Computed values

1. tantalum nitride [P-6m2, #187], Mo interstitial: r²SCAN Bader charge of Mo 0.45 e, magnetic moment of Mo 0.0 μB, relaxation volume 29.0 Å³, shortest Mo-N distance 2.00 Å, shortest Mo-Ta distance 2.23 Å
2. Ru(0001) with 1 ML of H in fcc sites, Mo atom (in C8H25MoN4; bonded to 4 N, and to Ru of the surface) of reacted Mo(NMe2)4 (turned into C8H25MoN4 (with H from the slab, on Ru)), coverage 0.99 per nm²: r2SCAN on r2SCAN+rVV10 geometries (remark: other products may be lower) Bader charge of Mo (ground state) 1.82 e, Bader charge of Mo (with the core hole, counting its charge) 1.39 e, adsorbate's gain of Bader electrons with the core hole (which overstates the charge transfer) 1.18
3. bare Mo(110), surface Mo atom (bonded to 10 Mo, and to Cl of the adsorbate; level with the adsorbate-free surface's top heavy atom; one of 3 alike) beside reacted SiMe3Cl (split into C3H9Si (on Mo) and Cl (on Mo)), coverage 0.89 per nm²: r2SCAN on r2SCAN+rVV10 geometries (remark: other products may be lower) Bader charge of Mo (ground state) 0.10 e, Bader charge of Mo (with the core hole, counting its charge) -0.32 e
4. single interstitial Mo atom in a-Ta75Si25, relaxed from the largest voids, mean over sites: r²SCAN (remark: a learned potential made the glass) Bader charge of Mo (at rest) -0.51 e, Bader volume of Mo (at rest) 17.0 Å³, magnetic moment of Mo (at rest) 0.0 μB, distance from Mo to its nearest atom (at rest) 2.45 Å
5. one Mo atom on free-standing monolayer 1H-WSe2 with two neighbouring Se vacancies in the upper face, where it lands from below: r2SCAN+rVV10 Bader charge of Mo 0.57 e, Hirshfeld moment of Mo 4.55 μB, net spin moment 6 μB, shortest Mo-Se distance 2.68 Å
6. tungsten [Im-3m, #229], Mo diffusion via vacancies, on W's site, paired with a vacancy of W: r²SCAN Bader charge of Mo (in the lowest state) 0.22 e, magnetic moment of Mo (in the lowest state) 0.0 μB, relaxation volume (in the lowest state) -5.2 Å³, shortest Mo-W distance (in the lowest state) 2.72 Å
7. NbC [Fm-3m], interstitial Mo: r²SCAN Bader charge of Mo 0.76 e, magnetic moment of Mo 0.0 μB, relaxation volume 25.6 Å³, shortest Mo-C distance 1.98 Å, shortest Mo-Nb distance 2.22 Å
8. single interstitial Mo atom in a-WN, relaxed from the largest voids, mean over sites: r²SCAN (remark: a learned potential made the glass) Bader charge of Mo (at the easiest hop's saddle) 1.33 e, Bader volume of Mo (at the easiest hop's saddle) 13.4 Å³, magnetic moment of Mo (at the easiest hop's saddle) 0.2 μB, distance from Mo to its nearest atom (at the easiest hop's saddle) 2.00 Å
9. bare GaN(10-10) surface, Mo atom (in ClMoO2; bonded to 2 O and Cl, and to 2 N and Ga of the surface) of the adsorbed product of the step MoO2Cl2 → MoO2Cl* + Cl*, coverage 1.01 per nm²: r2SCAN on r2SCAN+rVV10 geometries (remark: the product may have lower forms; less sure, as electrons probably drifted into a level that the hole pulls down) Bader charge of Mo (with the core hole, counting its charge) 2.08 e, adsorbate's gain of Bader electrons with the core hole (which overstates the charge transfer) 0.80
10. single interstitial Mo atom in a-HfSiO4, charge 0, mean over cells: r²SCAN (remark: a learned potential made the glass; charge or spin leaves the guest in some cells) Bader charge of Mo (at the start of migration) 1.20 e, net spin moment (at the start of migration) 3.3 μB, distance from Mo to its nearest atom (at the start of migration) 2.09 Å, strain energy of the glass (at the start of migration) 6.35 eV
11. HfN [Fm-3m], Mo on Hf's site: r²SCAN Bader charge of Mo 1.01 e, magnetic moment of Mo 0.0 μB, relaxation volume -2.3 Å³, shortest Mo-N distance 2.31 Å
12. bare NiSi(010), in the setting Pnma, whose b is the shortest axis, Mo atom (bonded to O and 4 Cl, and to Si and Ni of the surface) of intact adsorbed MoOCl4, coverage 0.89 per nm²: r2SCAN on r2SCAN+rVV10 geometries (remark: the thin slab distorts; the surface is metastable, as it has a lower form; at best metastable, as a reacted form is lower) Bader charge of Mo (ground state) 1.64 e, Bader charge of Mo (with the core hole, counting its charge) 1.24 e, adsorbate's gain of Bader electrons with the core hole (which overstates the charge transfer) 1.21
13. (0001) face of low quartz (α-SiO2), terminated by geminal silanols at 9.7 per nm², Mo atom (bonded to O and 4 Cl, and to O of the surface) of intact adsorbed MoOCl4, coverage 0.70 per nm²: r2SCAN on r2SCAN+rVV10 geometries (remark: less sure, as electrons probably drifted into a level that the hole pulls down) Bader charge of Mo (with the core hole, counting its charge) 2.05 e, adsorbate's gain of Bader electrons with the core hole (which overstates the charge transfer) 0.17
14. copper dialuminide [I4/mcm, #140], Mo replacing Al, θ phase structure, 96-site supercell: r²SCAN Bader charge of Mo -0.53 e, shortest Mo-Al distance 2.54 Å, displacement of Mo off the lattice site 0.44 Å, coordination number of Mo 9, relaxation volume -2.0 Å³, lowest principal value of the elastic dipole tensor -1.9 eV
15. clean anatase TiO2(101) surface, Mo atom (in F5Mo; bonded to 5 F, and to O of the surface) of reacted MoF6 (split into F5Mo (on O and Ti) and F (on Ti)), coverage 0.86 per nm²: r2SCAN on r2SCAN+rVV10 geometries (remark: other products may be lower) Bader charge of Mo (ground state) 3.08 e
16. Ge(100)-(2×1), with one OH and one H on each dimer, and every OH on the same side of the row, Mo atom (in ClMoO2; bonded to 2 O and Cl, and to 2 O of the surface) of the adsorbed product of the step O-H* + MoO2Cl2 → O-MoO2Cl* + HCl, coverage 0.78 per nm²: r2SCAN on r2SCAN+rVV10 geometries (remark: the product may have lower forms) Bader charge of Mo (ground state) 2.57 e